Calculations on D03-ordered triiron aluminide with MS2 yield a density of states N(E) averaged over approximately EF ± 0.2 eV of 1.033 states/eV per atom, an average electron speed at the Fermi level of 2.691 10⁵ m/s, a spin polarization near EF of -55.73 % and a largest local magnetic moment (spin contribution) of 2.338 μB. Measurements on it find an ordered moment of 1.46 μB (for Fe, Fe II site, average).

Calculations on Pb2NbSnO6 (I4mm) with SCAN yield a density of states N(E) averaged over approximately EF ± 0.2 eV of 0.462 states/eV per atom.

Calculations on CoNiGeSi (Pmc2_1) (under uniaxial strain of -3% in the [100] direction) with rev-vdW-DF2 yield a density of states N(E) averaged over approximately EF ± 0.2 eV of 0.358 states/eV per atom.

With optB88-vdW, we obtain for PbCdH4 (P4/mmm) a density of states N(E) averaged over approximately EF ± 0.2 eV of 0.110 states/eV per atom.

With PBE+SOC, we obtain for rocksalt hafnium(IV) carbide (biaxially strained by +1.5% in the (110) plane) a density of states N(E) averaged over approximately EF ± 0.2 eV of 0.140 states/eV per atom.

Calculations on an atomically thin sheet of SrHfTe6 with r2SCAN meta-GGA yield a density of states N(E) averaged over approximately EF ± 0.2 eV of 0.329 states/eV per atom.

Calculations on LiBi (P4/mmm) (+2.4% uniaxial strain along [100]) with LDA (VWN)+SOC yield a density of states N(E) averaged over approximately EF ± 0.2 eV of 0.329 states/eV per atom and an average electron speed at the Fermi level of 11.22 10⁵ m/s.

With DFT (PBEsol), we obtain for bcc calcium metal a density of states N(E) averaged over approximately EF ± 0.2 eV of 1.543 states/eV per atom, a direction-averaged ρλ of 15.57 10⁻¹⁶ Ω m² and an E − E_fcc of 13.95 meV atom⁻¹.

With rSCAN, we obtain for a sheet of YCI a density of states N(E) averaged over approximately EF ± 0.2 eV of 0.314 states/eV per atom.

Calculations on Pd3Ag3Sn2 (Pmm2) (-2.4% biaxial strain in the (100) plane) with DFT-LDA yield a density of states N(E) averaged over approximately EF ± 0.2 eV of 0.401 states/eV per atom.

With r2SCAN meta-GGA, we obtain for PdMoTe4 (P-3m1) (1 GPa) a density of states N(E) averaged over approximately EF ± 0.2 eV of 0.552 states/eV per atom.

Calculations on RuNi3Ge2Si2 (Pm) with DFT (PBEsol) yield a density of states N(E) averaged over approximately EF ± 0.2 eV of 0.250 states/eV per atom.